formula	symmetry	case	method	remark	result
ZrOsCoGa	F-43m	-	optPBE-vdW	-	mean density of states in a window of roughly ±0.2 eV centred on E_F 0.284 states/eV per atom; avg. Fermi velocity v_F 2.388 10⁵ m/s; polycrystalline shear modulus in the Voigt-Reuss-Hill approximation 76.41 GPa; E_VRH 201.8 GPa; single-crystal elastic constant C11 276.8 GPa; single-crystal elastic constant C12 142.6 GPa
BaCa3S4	Cmmm	-	PBEsol	-	compression modulus 56 GPa
MAX-phase Mo2GaC	-	uniaxially strained by -0.75% along [11-20]	r2SCAN+rVV10	-	mean density of states in a window of roughly ±0.2 eV centred on E_F 0.533 states/eV per atom
LaZn3Al	I4mm	uniaxially strained by +1.6% along [110]	r2SCAN	-	cell parameter a 4.370 Å; unit cell dimension c 10.39 Å; ρ 6.059 g cm⁻³; average distance from each atom to its closest neighbor 2.687 Å; minimum first-shell distance around Al 2.511 Å; distance from Al to its farthest first-shell neighbor 2.575 Å
CuCrSnSe4	Imma	-	r2SCAN	-	mean density of states in a window of roughly ±0.4 eV centred on E_F 0.176 states/eV per atom; spin polarization near the Fermi level 13.92 %; highest spin magnetic moment among all atomic sites 3.128 μB
C4N5S3	P-1	+2% equibiaxial strain in (100), other strain components zero	HSE06+D3(BJ)	-	computed E_g 0.00 eV
Y4AlS3	I4/mmm	-	vdW-DF3-opt1	-	formation energy from the elements -1.76 eV per atom
NaGaAs	C2/m	-	PET-MAD-S 1.6 (machine-learned potential)	-	V/N 21.9 Å³/atom
IrCu6	R-3m	-0.5% uniaxial strain along [0001]	r2SCAN	-	mean density of states in a window of roughly ±0.2 eV centred on E_F 0.382 states/eV per atom; E_strained − E_unstrained 0.326 meV per atom; uniaxial stress σ (positive in tension) -1.451 GPa
K2UF6	P-62m	-	PBEsol	-	formation energy from the elements -3.26 eV per atom
AgBC4N4	P-43m	uniaxially strained by +1.6% along [001]	HSE06	-	effective mass of electrons 2.37 m0
InAl5P6	C222	(001) biaxial strain, ε = -1.5%	GFN1-xTB (tight binding)	-	E_strained − E_unstrained 3.092 meV per atom; avg. in-plane stress (+ = tension) -1.497 GPa
C10H12N2	P21/c	at 1 GPa	evGW@r2SCAN	-	computed E_g 6.81 eV
low-temperature orthorhombic La2NiO4	-	under an applied pressure of 10 GPa	PBEsol+DMFT	-	highest long-lived on-site d-electron moment in the paramagnetic (PM) phase 1.768 μB; maximum short-time (τ = 0) d-shell moment 1.842 μB
CsMnBr3	P63/mmc	+2% biaxial strain in the (0001) plane	PBEsol+U	not the ground state	effective mass of electrons 1.36 m0
ruthenocene (C10H10Ru)	-	shear strain of +3% between the [100] and [001] directions	optB88-vdW	-	effective mass of electrons 1.38 m0